compound, symmetry, theory, volume [Å³/atom]
Pt3Au2Ga6Al4, "R-3m, #166", r2SCAN meta-GGA, 18
WMoB, "Cmcm, #63", r2SCAN meta-GGA, 12
SrNi6C2, "Fd-3m, #227", r²SCAN+rVV10, 13
ScBe4Al, F-43m, r2SCAN meta-GGA, 12
YH2Cl, "P21/m, #11", r²SCAN+rVV10, 14
CrNiRh, "P21/m, #11", r2SCAN meta-GGA, 13
U2RuSb4, "P-4m2, #115", r²SCAN+rVV10, 25
Rb2ScGaF6, Fm-3m, r2SCAN meta-GGA, 18